Simulation summary

MVS predicts that the As₄GaIn₃ (11-20) surface (P3m1, no. 156) (10.5 Å thick film) has an EA of 3.6 eV.